Calculated properties

| crystal | symmetry | theory | remark | mixing energy relative to MnNiS<sub>4</sub> and MnNiSe<sub>4</sub> in the C2/m structure [meV/atom] |
|---|---|---|---|---|
| MnNiSe2S2 | Cm | PET-OMat-S (machine-learned potential) | doubtful: it includes the strain energy of another functional's geometry | 0.725 |